Y<sub>2</sub>TmCs<sub>3</sub>S<sub>6</sub> (C2/m, No. 12); r2SCAN+rVV10; E<sub>form</sub>: -2.18 eV per atom
Zn<sub>2</sub>Ni<sub>5</sub>Ti (I4/mmm, No. 139); r2SCAN; E<sub>form</sub>: -0.33 eV per atom